First-principles data

With DFT-r2SCAN, we obtain for orthorhombic RhSi a lowest plasmon excitation energy of 21.33 eV and a spectral width of the hyperbolic regime of 0.34 eV.
Calculations on holes in Lu2CaO4 (Fd-3m, cubic) with HSE06 + spin-orbit coupling yield a 300 K Seebeck coefficient when doped to 1e+21 carriers per cubic centimeter of 197 μV/K.
With r2SCAN+rVV10, we obtain for BaAgAuSe2 (Cmme) a gold electric field gradient (Vzz) of -36.1 ×10²¹ V/m², an electric field gradient asymmetry η at the gold nucleus of 0.64, an Au NQCC (absolute value) of 478 MHz and a highest pure quadrupole resonance frequency of gold of 255 MHz.
Calculations on ZnIr2Si (Cmcm, orthorhombic) with DFT-r2SCAN yield an iridium electric field gradient (Vzz) of 7.03 ×10²¹ V/m², an electric field gradient asymmetry η at the iridium nucleus of 0.28, an Ir NQCC (absolute value) of 139 MHz and a highest pure quadrupole resonance frequency of iridium of 70.2 MHz.
Calculations on a randomly substituted solid solution of SnSe0.5Te0.5 (Pnma, orthorhombic) with DFT-HSE06 yield an energy of the lowest conduction band near the k-point (0, 0, 0.37) above the valence-band top of 1.27 eV.
Calculations on Ag(001) on B-ended Mo2B(001) (CuAl2 structure) with r2SCAN+rVV10 yield an equilibrium wetting angle θeq of 36 °.
Calculations on the Mössbauer hyperfine parameters of 189Os in OsTlOCl4 (C2/m, monoclinic) with r2SCAN+rVV10 yield an Os Mössbauer quadrupole coupling constant e²qQ of -26.17 mm/s, an osmium electric field gradient (Vzz) of -36.7 ×10²¹ V/m² and an electric field gradient asymmetry η at the osmium nucleus of 0.13.
Calculations on electrons as charge carriers in 51R-SiC with HSE06 + spin-orbit coupling yield a max. power factor/τ (T = 300 K) of 12 ×10¹⁰ W/(m K² s), a max. power factor/τ (T = 600 K) of 34 ×10¹⁰ W/(m K² s) and a max. power factor/τ (T = 900 K) of 57 ×10¹⁰ W/(m K² s).